First-principles data

bare TiN(100), surface Ti atom (bonded to 5 N, and to Cl and W of the adsorbate; level with the adsorbate-free surface's top heavy atom) beside reacted WCl6 (split into Cl4W (on N and Ti) and 2 × Cl (on Ti)), coverage 0.86 per nm²
functional: RPBE ΔSCF on r2SCAN+rVV10 geometries
remark: its lab check passed, but had no case like this; its calibration, in a metal, may not carry over; other products may be lower
binding energy of the Ti 2p3/2 photoemission line (zero at the Fermi level, calibrated using one measured line): 454.81 eV

diamond cubic Si (Fd-3m), Se on Si's site next to interstitial O, in its lowest form at each charge
functional: DFT-HSE06
ε(+2/+1) − E_VBM at ΔV/V = -1.5% (hydrostatic): 0.573 eV
ε(+2/+1) − E_VBM at ΔV/V = +1.5% (hydrostatic): 0.581 eV
charge transition level ε(+2/+1) relative to the VBM at -2% biaxial strain in the (001) plane, most favorable defect orientation: 0.415 eV
charge transition level ε(+2/+1) relative to the VBM at +2% biaxial strain in the (001) plane, most favorable defect orientation: 0.386 eV
CTL (+2/+1) from the valence band edge at -1% strain, [110] uniaxial loading, most favourable orientation: 0.497 eV
CTL (+2/+1) from the valence band edge at +1% strain, [110] uniaxial loading, most favourable orientation: 0.520 eV

Pt(111) with no preadsorbed species, band of the antisymmetric Pt-O stretch of O bonded to three Pt (2 modes per cell) at the reacting site after the step RuO4 → RuO3* + O*, 1.1 nm² per periodic cell
functional: rev-vdW-DF2
remark: not checked against measurements; the product may have lower forms
infrared band strength per cell for out-of-plane polarisation: 0.0 km/mol

a-In-Ga-O (cation ratio In:Ga = 1:5), Ga atom (with a share of the trapped electrons; neighbours O at 1.91, 1.91 and 1.94 Å; nearest metal Ga at 2.49 Å; 2.48 Å from the defect) at an O vacancy holding one H (charge -1; as H on metal; the missing O was bonded to 3 Ga; nearest metals Ga at 1.6 Å, Ga at 1.8 Å, Ga at 2.5 Å, Ga at 3.4 Å and Ga at 3.6 Å)
functional: LAK on r2SCAN geometries
remark: such values missed their lab check; a learned potential made the glass; metals trap two of the electrons, and in HSE06 such forms are almost never as stable as charge +1
gallium-71 quadrupolar coupling C_Q: -23.4 MHz
quadrupolar asymmetry parameter ηQ: 0.70